With ωB97M-V//r²SCAN+rVV10, we obtain for SiH$_2$Cl$_2$ on GaN(10$\bar{1}$0) with each top-layer Ga capped by one F and each top-layer N by one H (molecular adsorption, coverage 1.01 nm⁻²) (remark: not checked against measurements; at best metastable, as a reacted form is lower in r2SCAN+rVV10) an adsorption energy (negative if bound) of -0.58 eV.
Calculations on Ta(NtBu)(NEt2)3 adsorbed on Ge(100)-(2×1), with one OH and one H on each dimer, and every OH on the same side of the row (coverage 0.39 per nm², intact) with rev-vdW-DF2//r²SCAN+rVV10 (remark: not checked against measurements; at best metastable, as a reacted form is lower in r2SCAN+rVV10) yield an adsorption energy (negative if bound) of -1.01 eV.
Calculations on NH$_2$ on the unpassivated, W-terminated (0001) surface of WC (molecular adsorption, coverage 1.14 nm⁻²) with rev-vdW-DF2 (remark: the same calculation in r2SCAN+rVV10 missed its lab check; at best metastable, as a reacted form is lower in r2SCAN+rVV10) yield an adsorption energy (negative if bound) of -3.95 eV.
With optB88-vdW//rev-vdW-DF2, we obtain for Al(CH$_3$)$_3$ on Al/Co-terminated CoAl(110) with 6.6 preadsorbed CH$_3$ per nm² (supercell area of 0.91 nm²) (remark: the same calculation in rev-vdW-DF2 missed its lab check on clean surfaces) an adsorption energy (negative if bound) of -0.68 eV.
Calculations on Co(acac)3 adsorbed on Si-terminated CoSi2(111) precovered with 5.4 Cl per nm² (1.49 nm² cell, acac: acetylacetonate) with rev-vdW-DF2 (remark: this method missed its lab check on clean surfaces) yield an adsorption energy (negative if bound) of -1.06 eV and a change in adsorption energy from the clean surface (positive if weaker) of -0.13 eV.
Calculations on CH$_3$CH$_2$I adsorbed on Mo(110) with a precoverage of 3.6 PF$_3$ nm⁻² (supercell area of 1.12 nm²) with RPBE//rev-vdW-DF2 (remark: the same calculation in rev-vdW-DF2 missed its lab check on clean surfaces) yield an adsorption energy (negative if bound) of -0.62 eV and a change in adsorption energy from the clean surface (positive if weaker) of -0.07 eV.
Calculations on NH3 adsorbed on Ru(10-15) precovered with 2.2 tmm per nm² (1.35 nm² cell, tmm: trimethylenemethane) with RPBE//rev-vdW-DF2 (remark: the same calculation in rev-vdW-DF2 missed its lab check on clean surfaces; the layer rearranges into a lower form than its reference; the layer has a lower arrangement that the search missed; the search may have missed a lower arrangement of the layer) yield an adsorption energy (negative if bound) of -0.49 eV and a change in adsorption energy from the clean surface (positive if weaker) of 0.36 eV.
Calculations on Al(C2H5)3 adsorbed on Al-terminated θ-CuAl2(001) precovered with 3.3 (Cp) per nm² (supercell area of 1.83 nm²) with optB88-vdW//rev-vdW-DF2 (remark: the same calculation in rev-vdW-DF2 missed its lab check on clean surfaces) yield an adsorption energy (negative if bound) of -1.25 eV.
With ωB97M-V//r²SCAN+rVV10, we obtain for BF$_3$ adsorbed at aminated monoclinic HfO$_2$(001) (bridging NH$_2$: 3.8 nm⁻², bridging OH: 3.8 nm⁻²) (molecular adsorption, coverage 0.95 nm⁻²) (remark: not checked against measurements; the surface is metastable, as it has a lower form) an adsorption energy (negative if bound) of -1.71 eV.
Calculations on AlH3(N(CH3)3) adsorbed on Ir(111) precovered with 1.9 hfac per nm² (1.61 nm² cell, hfac: hexafluoroacetylacetonate) with r²SCAN+rVV10//rev-vdW-DF2 (remark: the same calculation in rev-vdW-DF2 missed its lab check on clean surfaces; it may split as it lands) yield an adsorption energy (negative if bound) of -5.73 eV.
With RPBE//rev-vdW-DF2, we obtain for C2H2 adsorbed on Al-terminated D023-ZrAl3(110) (remark: the same calculation in rev-vdW-DF2 missed its lab check) an adsorption energy (negative if bound) of -1.86 eV and a formation energy (against CH4(g) and H2(g)) of 2.68 eV.
With r²SCAN+rVV10//rev-vdW-DF2, we obtain for CH$_3$CHCHC(CH$_3$)O on the Al/Cu-terminated η2-CuAl(001) surface, with a the longest and b the shortest cell axis (remark: the same calculation in rev-vdW-DF2 missed its lab check) an adsorption energy (negative if bound) of -2.99 eV and a formation energy (against CH4(g), H2O(g) and H2(g)) of 3.09 eV.
Calculations on octafluorocyclobutane adsorbed on Si(111), with one CH3 on each top Si atom (molecular adsorption, coverage 0.87 nm⁻²) with ωB97M-V//r²SCAN+rVV10 (remark: not checked against measurements) yield an adsorption energy (negative if bound) of -0.30 eV.
With optB88-vdW//rev-vdW-DF2, we obtain for (CH3)2NNH2 adsorbed on Rh(111) precovered with 1.9 acac per nm² (1.57 nm² cell, acac: acetylacetonate) (remark: the same calculation in rev-vdW-DF2 missed its lab check on clean surfaces) an adsorption energy (negative if bound) of -1.85 eV.
Calculations on AsH3 adsorbed on bare In0.5Ga0.5As(110) (coverage 0.69 per nm², intact) with r²SCAN+rVV10 (remark: this method missed its lab check; the alloy is an ordered stand-in) yield an adsorption energy (negative if bound) of -0.64 eV.
Calculations on Si(OEt)4 adsorbed on α-cristobalite SiO2(101) with 4.9 F per nm² (molecular adsorption, coverage 0.61 nm⁻²) with rev-vdW-DF2//r²SCAN+rVV10 (remark: not checked against measurements) yield an adsorption energy (negative if bound) of -0.57 eV.